DFT results

Q: What does DFT-PBEsol give for barium disilicide (P6/mmm)?
A: The ΔEf is -0.40 eV/atom.
When BaSi2 (Pnma) is measured, the formation enthalpy is -36.6 kcal/mol (298 K).

Task: estimate the BLYP result for HgGeSb2 (I-42d) (remark: doubtful: it includes the strain energy of another functional's geometry).
Answer: ΔEf 0.06 eV/atom